LAK on r2SCAN geometries predicts that an O atom (bonded to 1 Ga and 2 Zn; 2.50 Å from the defect) at an O vacancy (charge 0; the missing O was bonded to 2 Ga and 1 Zn; nearest metals Zn at 1.5 Å, Ga at 1.9 Å, Ga at 2.4 Å, Ga at 2.9 Å and Zn at 3.2 Å) in a-GaZnO (Ga:Zn = 1:2) (remark: such values missed their lab check; a learned potential made the glass; includes a lasting rearrangement of the glass) has a quadrupole coupling C_Q of ¹⁷O of 4.22 MHz.
r²SCAN predicts that an O atom (bonded to 3 In and 1 Ga; 3.70 Å from the defect) at interstitial H (charge -1; as H on metal; nearest metals Ga at 1.7 Å, In at 1.9 Å, Ga at 3.1 Å, Ga at 3.2 Å and In at 3.2 Å) in a-InGaO (In:Ga = 1:2) (remark: such values missed their lab check; a learned potential made the glass; usually not the lowest form at this charge; includes a lasting rearrangement of the glass) has a quadrupole coupling C_Q of ¹⁷O of 1.93 MHz and a field-gradient asymmetry η of 0.67.